Formula & System & Theory & Remark & out-of-plane IR intensity per cell [km/mol] \\
\hline
Si(100)-(2×1), with one H on each dimer atom & band of the rock of CH3 bonded to C (mixed with the C-C stretch of CH3 bonded to C; N-C stretch of CH3 bonded to N; the 3rd highest in wavenumber of 4 such; one mode per cell) at the reacting site after the step Si-H* + Hf(NEtMe)4 → Si-Hf(NEtMe)3* + HNEtMe, 1.2 nm² cell & GGA-PBEsol & not checked against measurements; the product may have lower forms & 0.2 \\